Computed values

When the (010) PdAu2Sn4 surface (space group #12) (4.2 Å slab) is calculated with vdW-DF3-opt2, the work function is 4.76 eV. When the (11-20) surface of Ni3Ag3Sn2 (space group R-3m) (10.9 Å film) is calculated with PBEsol, the E_surf is 1.10 J/m². When the (11-20) surface of BaSrPd2P2 (space group P-3m1) (4.1 Å film) is calculated with r2SCAN+SOC, the DOS within ~0.2 eV of EF is 0.377 states/eV per atom. We ran PET-MAD-S 1.6 (machine-learned potential) on RuPtZnAl (space group F-43m) (remark: without LO-TO splitting) and found that its ω_max(Γ) is 299 cm-1. We ran HSE06 on Sc6As2PSb3 (space group #12) and found that its DOS within ~0.4 eV of EF is 0.135 states/eV per atom and its maximum zone-centre phonon frequency ω_max of the modelled cell is 282.9 cm-1. When the (10-10) Mo2GaC MAX phase surface (space group #194) (10.5 Å slab) is calculated with r2SCAN, the E_surf is 2.70 J/m². When a neutral Sn interstitial in Sc2SnN (space group #194) (32 atoms per supercell) is calculated with r2SCAN, the DOS within ~0.4 eV of EF is 0.387 states/eV per atom. We ran r2SCAN+D3(BJ)-ATM on Na2LaSbTeS3 (space group #6) (remark: doubtful: the cell and its end members may not have kept one structure) and found that its mixing energy relative to Na2LaSbTe4 and Na2LaSbS4 in the P2/m structure is 2.670 meV per atom. When the (110) RbAlS2 surface (space group #40) (10.5 Å slab) is calculated with PBEsol, the computed band-gap energy is 2.60 eV. When HfZr2Se3S3 (space group #8) is calculated with r2SCAN+D3(BJ), the mean interatomic distance between sulfur and its 3 nearest neighbouring atoms is 2.558 angstrom. We ran HSE06 on a (100)-oriented film of FeIrB (film thickness ~8 Å, plane indexed on the ordered lattice, Ru replacing the outermost Fe atoms) and found that its computed band-gap energy is 0.00 eV. When the (11-20) Ni3AuSn6 surface (space group #166) (8.5 Å slab) is calculated with r2SCAN, the DOS within ~0.2 eV of EF is 0.426 states/eV per atom. When Ta-site Ti in Ta4CuGa (space group #124) (on 1 of 16 sublattice sites) is calculated with GAM, the energy of substitution is 0.03 eV. When Sn-site Ga (10-fold site) in Pt2Sn3 (space group #194) (dopant: Ga, 4.17%) is calculated with HISS (remark: doubtful: differences from other cells or methods may come from unequal k-meshes, smearings or other settings), the DOS within ~0.4 eV of EF is 0.239 states/eV per atom. When the (100) surface of Ti5WZn2 (space group I4/mmm) (11.3 Å film) is calculated with BEEF-vdW, the work function is 4.41 eV. When Hg2Zn3Se2S2Te (space group Pm) is calculated with r2SCAN, the mixing energy relative to Hg2Zn3Se4Te and Hg2Zn3S4Te in the R3m structure is 2.760 meV per atom. We ran r2SCAN+D3(BJ) on BaMgAsH (space group P3m1) and found that its harmonic average of the effective mass of holes over crystal directions is 0.592 m0. We ran HSE06 on the (010) surface of InGaB2As4 (space group P1) (9.2 Å film) and found that its mean NN distance is 2.185 angstrom, its film thickness measured between the outermost atomic centers is 8.153 angstrom and its shortest interatomic contact is 2.007 angstrom. We ran r2SCAN+D3(BJ)-ATM on Ga3AlAs2Sb2 (space group Pm) and found that its computed occupied-unoccupied gap is 0.149 eV. When In4GeS3 (space group I4/mmm) is calculated with HSE06, the computed band-gap energy is 0.00 eV. We ran PBEsol on NaAgInGaTe4 (space group #82) and found that its E_form is -0.33 eV per atom. We ran PBEsol on a neutral vacant Al site (site 1 of 4) in TiAg2Al9 (space group #123) (48 atoms per supercell) and found that its DOS within ~0.4 eV of EF is 0.403 states/eV per atom. We ran r2SCAN on a (101)-oriented film of Ra2TeH2 (film thickness ~8 Å, plane indexed on the ordered lattice, F replacing the outermost H atoms) and found that its VBM depth below vacuum is 2.63 eV. When neutral Y on the Sb site in YPd4Sb2 (space group #136) (28-atom simulation cell, with respect to the elemental phases) is calculated with r2SCAN, the formation energy is 0.52 eV.